compound & symmetry & system & theory & remark & isotropic hf interaction constant a of ⁶⁹Ga [MHz] & ⁶⁹Ga anisotropic hyperfine parameter b (A∥ = a + 2b) [MHz] \\
\hline
wurtzite GaN & P6$_3$mc, No. 186 & Ga-site Mn next to a missing N atom, charge +1, spin 2, about Cs symmetry, nucleus: Ga with 4 N at 1.93 to 1.98 Å, 3.12 Å from the atom with the most spin, mean of 2 alike & r²SCAN on HSE06 geometries & the isotropic part lacks core polarization; in a test radical the isotropic part was over 25% off the all-electron value & 10.5 & 0.62 \\